{"formula": "model SiOCH: methylated a-SiO2, 2.8 Si-CH3 nm⁻², 1.4 OH nm⁻²", "case": "reaction O-[C3H9Si]* + Ru(acac)2(CO)2 → O-Ru(acac)(CO)2* + [C3H9Si]acac (Ru(acac)2(CO)2 = bis(acetylacetonato)dicarbonylruthenium) at a full inhibitor layer of (dimethylamino)trimethylsilane (bound by SiMe3(NMe2) + H* → SiC3H9* + C2H7N; 0.7 per nm²), 1.45 nm² cell", "xc": "r2SCAN+rVV10", "remark": "one patch of a glass that a learned potential made; the slab may have a lower form", "atoms-in-molecules (AIM) charge of the reacting Si atom at the transition state [e]": 2.98, "atoms-in-molecules (AIM) charge of the reacting Ru atom at the transition state [e]": 1.42}